DFT results

| crystal | method | net magnetization [μB/atom] |
|---|---|---|
| cubic MnLaO<sub>3</sub> | r2SCAN | 0.8 |